compound & symmetry & system & method & BE relative to the VBM [eV] \\
\hline
La2Sn2O7 & Fd-3m & Sn 3d5/2 core level & HSE06 & 480.68 \\
MgV2O5 & Cmcm & Mg 2p3/2 core level & HSE06 & 48.28 \\